With r²SCAN, we obtain for interstitial H near the interface of SiO2 on relaxed Si0.5Ge0.5(001) (1.0 Å into the amorphous SiO2 from interface 2, bonded to 1 Ge + 1 Si at charge +1, bonded to 1 Si at charge -1) (remark: one site in one model; shallow levels aren't counted) an equilibrium charge state with E_F = E_VBM of Si0.5Ge0.5 of 1 e and a lowest-energy charge state with the Fermi level at the Si0.5Ge0.5 CBM of -1 e.